Calculated properties

[r2SCAN meta-GGA] Ta (Im-3m), in compression along [100], other stresses relaxed: tensile modulus at low strain = 139 GPa
[r2SCAN+rVV10] MoS₂ (P6₃/mmc), 2H polytype, in tension along [2-1-10], other stresses relaxed: tensile modulus at low strain = 215 GPa
[r2SCAN meta-GGA] C (Fd-3m), in tension along [221], other stresses relaxed: tensile modulus at low strain = 1217 GPa
[r2SCAN meta-GGA] Rh (Fm-3m), in tension along [100], other stresses relaxed: tensile modulus at low strain = 331 GPa
[r2SCAN meta-GGA] SiC (P6₃mc), 4H polytype, in tension along [10-11], other stresses relaxed: tensile modulus at low strain = 475 GPa
[r2SCAN meta-GGA] Ir (Fm-3m), in tension along [210], other stresses relaxed: tensile modulus at low strain = 564 GPa
[r2SCAN meta-GGA] CeO2 (Fm-3m), fluorite-type structure, in tension along [111], other stresses relaxed: tensile modulus at low strain = 150 GPa
[r2SCAN meta-GGA] CoSi₂ (Fm-3m), fluorite-type structure, in tension along [221], other stresses relaxed: tensile modulus at low strain = 242 GPa
[r2SCAN meta-GGA] AlN (P63mc), wurtzite structure, in tension along [0001], other stresses relaxed: tensile modulus at low strain = 346 GPa
[r2SCAN meta-GGA] MoSi₂ (I4/mmm), C11b structure, in tension along [001], other stresses relaxed: tensile modulus at low strain = 507 GPa
[r2SCAN meta-GGA] Ge (Fd-3m), in tension along [210], other stresses relaxed: tensile modulus at low strain = 121 GPa
[r2SCAN meta-GGA] WSi2 (I4/mmm), C11b structure, in tension along [001], other stresses relaxed: tensile modulus at low strain = 552 GPa
[r2SCAN meta-GGA] TiN (Fm-3m), in tension along [221], other stresses relaxed: tensile modulus at low strain = 469 GPa
[r2SCAN meta-GGA] SiO₂ (P3₁21), α-quartz structure, in compression along [2-1-10], other stresses relaxed: tensile modulus at low strain = 75 GPa
[r2SCAN meta-GGA] Si₃N₄ (P6₃/m), β-Si3N4-type structure, in compression along [2-1-10], other stresses relaxed: tensile modulus at low strain = 345 GPa
[r2SCAN meta-GGA] NbLiO₃ (R3c), LiNbO3-type structure, in tension along [2-1-10], other stresses relaxed: tensile modulus at low strain = 176 GPa